First-principles data

Calculations on Pb2CeFeO6 [R3] with r²SCAN+U yield an average volume per atom of 14.3 Å³ per atom.